Simulation summary

| formula | symmetry | system | functional | remark | result |
|---|---|---|---|---|---|
| PdCuAl2 | P4/mmm | neutral Cu vacancy, 32-atom cell, from the pure elements | r²SCAN+SOC | - | E_f 0.5 eV |
| In5Se | Cm | (010) surface, 7.7 Å film | LDA | doubtful: the cells may differ in a second way, such as a distortion that only some of them made, so their differences needn't come from the stated change | density of electronic states g(E) within roughly 0.2 eV on either side of the Fermi level 0.311 states/eV per atom |
| NiAgCu₂(112̄0) | R3m | 7.9 Å film | PBEsol | - | surface formation energy 1.6 J/m² |
| CoRhNi₂Cu₃ | P2₁/m | - | BEEF-vdW | doubtful: it includes the strain energy of another functional's geometry | formation enthalpy 0.1 eV per atom |
| Pb8S4SeTe3 | P-1 | neutral Pb vacancy (site 3 of 4), 32-atom cell, from the pure elements | HSE06 | doubtful: it includes the strain energy of another functional's geometry | E_f 2.5 eV |
| Ti₆InBi | Pm3̄ | neutral titanium-on-indium antisite (Ti_In), 32-atom cell | BEEF-vdW | - | density of electronic states g(E) within roughly 0.4 eV on either side of the Fermi level 1.466 states/eV per atom |
| NbCl₂BrI | Immm | neutral iodine vacancy (V_I), 30-atom cell | BEEF-vdW | - | net magnetic moment of the simulation cell (spin only) 0.999 μB; maximum spin magnetic moment on a single atom 0.179 μB |
| Ta3VPt12 | Fmm2 | - | r2SCAN | - | formation enthalpy -0.7 eV per atom |
| VPd₂Ag | P4/mmm | - | PBEsol | - | formation enthalpy -0.2 eV per atom |
| Sn2Si2CGe3 | Cmm2 | - | PBEsol+D3 | - | density of electronic states g(E) within roughly 0.4 eV on either side of the Fermi level 0.056 states/eV per atom |
| NbW2S3Se3 | P3m1 | neutral Se vacancy (site 1 of 3), 36-atom cell, from the pure elements | r²SCAN+rVV10 | - | E_f 2.1 eV |
| ordered Sr₀.₅Ca₀.₅Mg₂AsP | Cmmm | - | r2SCAN | doubtful | hole effective mass (harmonic mean over directions) 0.477 m0 |
| MgRuIrSn(110) | F4̄3m | 4.4 Å film | LDA | - | calculated band-gap energy 0.0 eV |
| Y₂PdAuAl₄ | Amm2 | - | HSE06 | - | density of electronic states g(E) within roughly 0.2 eV on either side of the Fermi level 0.201 states/eV per atom |
| InBiSb2Ga2Te9 | Cm | - | rev-vdW-DF2 | - | mean nearest-neighbour (NN) distance of bismuth for a coordination number of 6 3.158 angstrom; mean nearest-neighbour (NN) distance of indium for a coordination number of 6 3.049 angstrom |
| ordered Cd₀.₂Hg₀.₄Zn₀.₄Se(112̄0) | R3m | 4.2 Å film | HISS | - | CBM depth below vacuum 3.6 eV |